Simulation summary

Ar solute atom at the [0001]-tilt Σ7 (213̄0) symmetric GB in hexagonal close-packed Ru (solute coverage of one atom per 0.61 nm²) was studied in r2SCAN meta-GGA (remark: this method missed its lab check), where its lowest segregation energy, referenced to a substitutional site in bulk Ru (negative values favour segregation) equals -3.22 eV.
Within r2SCAN meta-GGA, Al-segregated Ru(0001)/3C-SiC(111) coincidence interface, Si-terminated (solute at the most compressed of the Ru sites, 0.76 nm² of interface per solute, matching 4:3 surface unit cells, rotated 30°, SiC at 1.4% and 1.4% strain) (remark: not checked against measurements; an idealized interface, with no sites tried inside the SiC) is found to have a segregation energy relative to a substitutional site in bulk Ru (negative = favorable segregation) of 0.08 eV.